r2SCAN meta-GGA predicts that Mo3N2 (space group R-3m) has a formation enthalpy of -0.42 eV/atom. PET-OMat-S (machine-learned potential) gives tetragonal Mg₆AlSn (space group No. 123) a bulk elastic modulus of 41 GPa.